crystal  symmetry  system  method  remark  result
KSrBi  P63/mmc  -  PBEsol  -  lowest ω_opt(Γ) (< 0 if imaginary) 53.23 1/cm
YScTe4  C2/c  -  PET-MAD-S 1.6 (machine-learned potential)  -  polycrystalline transverse sound velocity 1.777 km/s; Debye temperature derived from elastic moduli 186.0 K
In₂AlP₂As  #156  neutral In monovacancy (site 1 of 4), 48-atom cell, chemical potentials of the pure elements  HSE06  doubtful: it includes the strain energy of another functional's geometry  defect formation energy 3.83 eV
Ga2NAs  Pm  neutral Ga vacancy (site 3 of 6), 24-atom cell  r2SCAN+D3(BJ)  -  DOS within ~0.4 eV of EF 0.187 states/eV per atom
TiRhZn intermetallic  #164  Nb-for-Ti substitution, 1 of 12 replaced  r2SCAN  -  ΔE_sub 0.99 eV
Mg₂Rh₃Ge₂ (magnesium rhodium germanide)  #166  -  HSE06  -  computed bandgap 0.00 eV
Cr₃Pd₂ intermetallic  -  thin (110)-oriented layer, thickness: approx. 8 Å  PBEsol  -  lattice parameter along the a axis 3.890 Å; b lattice parameter 16.69 Å; average nearest-neighbor distance 2.362 Å; geometric thickness (center to center of the outermost atoms) 5.867 Å
Ag3SbSe3  R-3  neutral Sb vacancy, 28-atom cell, from the pure elements  PBEsol  -  defect formation energy 1.51 eV
MgPbSnS₃ (magnesium lead tin sulfide)  #156  -  SCAN+rVV10  -  computed bandgap 0.29 eV
Ca₂VO₃ (calcium vanadium oxide)  #71  -  HSE06  -  computed widest DOS gap near the Fermi level EF 3.530 eV; computed electronic gap between occupied and empty levels 3.530 eV; largest local spin magnetic moment μ_spin 2.399 Bohr magnetons
Ni₄Zn intermetallic  #166  (101̄1) facet, 4.3 Å thick  HSE06  doubtful: the cells may be in different spin or electronic states, so their differences needn't come from the stated change  magnetic moment per atom 0.74 Bohr magnetons per atom
LiPd₂ intermetallic  #227  Cu-for-Li substitution, 1 of 8 replaced  MS-PBEl  -  DOS within ~0.4 eV of EF 0.439 states/eV per atom